{"formula": "RuO(CH2CHCHCH2)* fragmentation step giving RuO* + CH2CHCHCH2* on an Ru(0001) slab", "xc": "harmonic transition-state theory on r2SCAN+rVV10//rev-vdW-DF2", "remark": "the same calculation in rev-vdW-DF2 missed its lab check on barriers", "log10 of the forward rate constant in s⁻¹ (200 °C)": 5.9, "log10 of the forward rate constant in s⁻¹ (300 °C)": 7.2, "log10 of the forward rate constant in s⁻¹ (400 °C)": 8.1, "log10 of the backward rate constant in s⁻¹ (300 °C, per site at unit coverages)": 7.5}